Task: estimate the MACE-MPA-0 (machine-learned potential) result for Hf3VN4 (Pm-3m).
Answer: volume 11.1 Å³/atom